DFT results

| formula | space group | functional | remark | result |
|---|---|---|---|---|
| Sc2In3N5 | R3m | optPBE-vdW | - | hole mass (harmonic mean over directions) 0.499 m_e |
| In4RbKCs2O4 | P1, no. 1 | r²SCAN | - | hole mass (harmonic mean over directions) 1.126 m_e; energy of mixing from CsRbIn2O2 and CsKIn2O2 in the Cm structure 0.545 meV/atom |
| GaGeO3 | P-31m, no. 162 | GGA-PBEsol | - | hole mass (harmonic mean over directions) 0.822 m_e |
| Bi3Sr4LiO12 | Im-3m, no. 229 | mBJ | - | hole mass (harmonic mean over directions) 1.300 m_e |
| ordered GaTe0.5Se0.5 | Pnma, no. 62 | LDA (VWN) | - | hole mass (harmonic mean over directions) 0.217 m_e |
| NbTaK2O6 | Imm2, no. 44 | r²SCAN | doubtful | hole mass (harmonic mean over directions) 1.489 m_e |
| PbGe3O8 | P2 | TM | doubtful: the cell isn't fully relaxed | hole mass (harmonic mean over directions) 3.102 m_e; energy of mixing from PbO2 and GeO2 in the Pbcn structure 53.67 meV/atom |
| ZnCdMg2Te4 | Cm, no. 8 | r²SCAN | - | hole mass (harmonic mean over directions) 0.441 m_e |
| ZrF4 | Ccce, no. 68 | rVV10 | doubtful | hole mass (harmonic mean over directions) 2.949 m_e |
| Cd2Cu4SiGeSe4Te4 | P1, no. 1 | r²SCAN | - | hole mass (harmonic mean over directions) 0.167 m_e; energy of mixing from Cu2CdSiSe2Te2 and Cu2CdGeSe2Te2 in the C2 structure 0.710 meV/atom |
| Ir4Sb3AsS4 | R3, no. 146 | DFT-LDA | - | hole mass (harmonic mean over directions) 0.464 m_e |
| Bi2Ag3Rb2Cs | R-3m, no. 166 | SCAN+rVV10 | - | hole mass (harmonic mean over directions) 0.518 m_e |
| GaNaK2H6 | Fm-3m, no. 225 | r²SCAN | - | hole mass (harmonic mean over directions) 0.812 m_e |
| Sc2Al2Na4Te3Se5 | Cm, no. 8 | revTPSS | - | hole mass (harmonic mean over directions) 0.414 m_e |
| MgCd3Te2Se2 | Cmm2 | PBEsol+D3(BJ) | - | hole mass (harmonic mean over directions) 0.236 m_e; shear modulus (Hill average) 13.73 GPa; Young's modulus (Hill average) 37.70 GPa; highest zone-centre vibration of the computed cell 299.8 cm⁻¹; Poisson's ratio (Hill average) 0.373; longitudinal speed of sound in a polycrystal 3.573 km/s |
| Sn2GeCl8 | P21/c, no. 14 | rVV10 | - | hole mass (harmonic mean over directions) 1.384 m_e; shear modulus (Hill average) 7.50 GPa; Young's modulus (Hill average) 20.09 GPa; highest zone-centre vibration of the computed cell 272.2 cm⁻¹; energy of mixing from Sn3Cl8 and Ge3Cl8 in the P21/c structure 24.00 meV/atom; Poisson's ratio (Hill average) 0.339 |
| TaFePb2O6 | I4/m, no. 87 | r²SCAN | not the ground state; doubtful | hole mass (harmonic mean over directions) 0.748 m_e |
| Ba2Ca2Ag4TeS3F4 | I4mm | PBEsol+D3(BJ) | - | hole mass (harmonic mean over directions) 0.642 m_e |
| Y4N2SSe2 | C2/m, no. 12 | AK13 | - | hole mass (harmonic mean over directions) 0.912 m_e |
| Ba3SiS5 | P-43m, no. 215 | PBEsol+D4 | - | hole mass (harmonic mean over directions) 0.889 m_e; shear modulus (Hill average) 15.92 GPa; Young's modulus (Hill average) 42.82 GPa; elastic constant C11 62.37 GPa; elastic constant C12 37.82 GPa; elastic constant C44 18.95 GPa |
| Al2GaP3 | Cc, no. 9 | r²SCAN+D3(BJ) | - | hole mass (harmonic mean over directions) 0.320 m_e |
| At2Br | C2 | rVV10 | doubtful | hole mass (harmonic mean over directions) 1.309 m_e |
| AlScAs2S8 | P-4, no. 81 | MVS | doubtful | hole mass (harmonic mean over directions) 5.660 m_e |
| Na5HCl3F | Cm, no. 8 | GGA-PBEsol | doubtful | hole mass (harmonic mean over directions) 3.647 m_e |